Calculated properties

formula  theory  reflectance (450 nm) [%]  reflectance (550 nm) [%]  reflectance (633 nm) [%]  reflectance (650 nm) [%]
ε-W₂C  DFT (r2SCAN)  50  51  52  53